Computed values

We ran r²SCAN on orthorhombic GaInSr2S5 (space group Cmc21) and found that its elastic constant (C11) is 121 GPa, its elastic constant (C12) is 39.7 GPa, its elastic constant (C13) is 27.3 GPa, its elastic constant (C22) is 50.6 GPa, its elastic constant (C23) is 47.0 GPa and its elastic constant (C33) is 70.3 GPa.

We ran r²SCAN on monoclinic Mo2CaO7 (space group P21) and found that its elastic constant (C11) is 63.2 GPa, its elastic constant (C12) is 12.2 GPa, its elastic constant (C13) is 12.1 GPa, its elastic constant (C22) is 52.1 GPa, its elastic constant (C23) is -5.1 GPa and its elastic constant (C33) is 60.3 GPa.